Computed values

We ran r2SCAN meta-GGA on LaScPd5PtSi (space group Cm) (remark: doubtful: the cell and its end members may not have kept one structure) and found that its mixing enthalpy with respect to Cm La2Pd5PtSi and Cm Sc2Pd5PtSi is 21.34 meV atom⁻¹.